[r2SCAN+rVV10] AgGaTe2 (space group P-4m2, no. 115), 300 K: ω at 50% κph accumulation = 34 cm^-1, ω at 90% κph accumulation = 77 cm^-1
[r2SCAN+U] CoIn2SnO6 (space group R3, no. 146), 600 K: ω at 50% κph accumulation = 60 cm^-1, ω at 90% κph accumulation = 161 cm^-1
[r²SCAN] MgGa2O4 (space group P4122), at 600 K: ω at 50% κph accumulation = 77 cm^-1, ω at 90% κph accumulation = 137 cm^-1
[r²SCAN] AgCrZrS4 (space group Imma, no. 74), 300 K: ω at 50% κph accumulation = 39 cm^-1, ω at 90% κph accumulation = 146 cm^-1
[r²SCAN] Ba2SiN2 (space group Cmce, no. 64), 300 K: ω at 50% κph accumulation = 42 cm^-1, ω at 90% κph accumulation = 210 cm^-1
[r2SCAN+rVV10] Ca2In2S5 (space group P-3m1, no. 164), 600 K: ω at 50% κph accumulation = 64 cm^-1, ω at 90% κph accumulation = 122 cm^-1
[r²SCAN] CuMgP4O12 (space group C2/c, no. 15), 300 K: ω at 50% κph accumulation = 60 cm^-1, ω at 90% κph accumulation = 247 cm^-1
[r²SCAN] SiP2O7 (space group P21/c, no. 14), 600 K: ω at 50% κph accumulation = 118 cm^-1, ω at 90% κph accumulation = 381 cm^-1
[r²SCAN] Pa6NpN12 (space group R-3, no. 148), 300 K: ω at 50% κph accumulation = 58 cm^-1, ω at 90% κph accumulation = 135 cm^-1
[r2SCAN+rVV10] Ge2Se3 (space group R-3m, no. 166), 600 K: ω at 50% κph accumulation = 52 cm^-1, ω at 90% κph accumulation = 113 cm^-1
[r²SCAN] Sr4Hf3SnO12 (space group P-1, no. 2), 600 K: ω at 50% κph accumulation = 64 cm^-1, ω at 90% κph accumulation = 312 cm^-1
[r²SCAN] La3AlO6 (space group Cmc21, no. 36), 300 K: ω at 50% κph accumulation = 48 cm^-1, ω at 90% κph accumulation = 207 cm^-1
[r²SCAN] TiRuIrGa (space group F-43m, no. 216), 600 K: ω at 50% κph accumulation = 94 cm^-1, ω at 90% κph accumulation = 204 cm^-1
[r2SCAN+rVV10] InSbS4 (space group P2/m, no. 10), 300 K: ω at 50% κph accumulation = 51 cm^-1, ω at 90% κph accumulation = 116 cm^-1
[r²SCAN] boron subarsenide (B6As), 300 K: ω at 50% κph accumulation = 115 cm^-1, ω at 90% κph accumulation = 266 cm^-1
[r²SCAN] K3NpO4(OH)2·2H2O (space group P21/c, no. 14), 300 K: ω at 50% κph accumulation = 39 cm^-1, ω at 90% κph accumulation = 133 cm^-1